compound; functional; remark; thermochemical threshold energy at 0 K [eV]
gas-phase dissociative electron attachment e⁻ + LaCp2(SiH3) → LaCp(SiH3) + Cp⁻; PBE0-D3(BJ)//ωB97X-D3(BJ); not checked against measurements; 2.58